| Crystal | Symmetry | System | Theory | Remark | Result |
|---|---|---|---|---|---|
| zinc-blende GaSb | - | Br interstitial migration, q = +1 | DFT-r2SCAN | The final single points moved r2SCAN's barrier by -0.14 eV, so it depends on the k-points, or on which electronic state a run finds; not checked against measurements | ΔEm for three-dimensional migration 1.20 eV |
| CuAu-ordered AlCuS₂ | - | (001) surface plane, outermost layer a half layer of Cu, subsurface S, from the bulk band edges | DFT-HSE06 | - | E_vac − E_VBM 5.42 eV |
| monoclinic ZrSi₂O₆ | C2/c | Si–Zr antisite pair, charge: 0 | DFT-r2SCAN | - | close anti-site pair energy 2.61 eV |
| rhombohedral Y₂Te₃ | R3̄m | I on the Te site, direct coordinates 0 0 0.22, Wyckoff symbol 6c | DFT-HSE06 | further charges may be stable | (+/0) defect level above the top of the valence band 1.47 eV; (+/0) defect level below the bottom of the conduction band 0.04 eV |